DD-RSH-CAM run on cubic CaZrF6 (Fm-3m), +2.4% biaxial strain in the (001) plane, other dimensions held finished: calculated band gap Eg = 14.28 eV
DFT (r2SCAN) run on BaSr2CdTe4 (Cmmm) finished: directional harmonic mean hole mass ⟨1/mh*⟩⁻¹ = 0.411 m_e
DFT (r2SCAN) run on Cu4Pt (C2/m) finished: volume = 12.3 Å^3/atom
DFT (PBEsol) run on BaSnS3 (C2/m) (remark: without LO-TO splitting) finished: highest Γ-point phonon frequency = 337 1/cm
r2SCAN+D3(BJ)-ATM+SOC run on Ti3MoC3N (Amm2) finished: volume = 9.9 Å^3/atom
DD-r2SCANH+SOC run on MgCdZn2S3Se (Cm) finished: calculated band gap Eg = 3.39 eV
DFT (r2SCAN) run on Ag4LaY (F-43m) (remark: without LO-TO splitting) finished: highest Γ-point phonon frequency = 182 1/cm
RPA@r2SCAN run on SiC (P63/mmc) finished: energy per atom referenced to the P63mc structure = 867.0 meV atom⁻¹
DFT (PBEsol) run on Nb2Ta (C2/m), +1.5% uniaxial strain along [100] (remark: doubtful: it relaxed to a cell whose proportions differ from the given one's by over 8%) finished: calculated band gap Eg = 0.00 eV
DFT (r2SCAN) run on La6BiAsO12 (R-3) (remark: doubtful: the cell and its end members may not have kept one structure) finished: mixing enthalpy with respect to R-3 La3BiO6 and R-3 La3AsO6 = -18.67 meV atom⁻¹
PET-OMat-S (machine-learned potential) run on Zr3Al3Si2C4 (P-3m1) finished: lowest optical phonon frequency at Γ (imaginary shown as negative) = 27.51 1/cm
HSE06+D3(BJ) run on AlTe (R3m) (remark: doubtful: it includes the strain energy of another functional's geometry) finished: E_form = -0.38 eV per atom